formula & space group & theory & remark & formation energy from the elements [eV atom⁻¹] \\
\hline
MnRh$_{2}$Ga & Fm$\bar{3}$m & RPA@PBEsol & doubtful: it includes the strain energy of another functional's geometry & -0.62 \\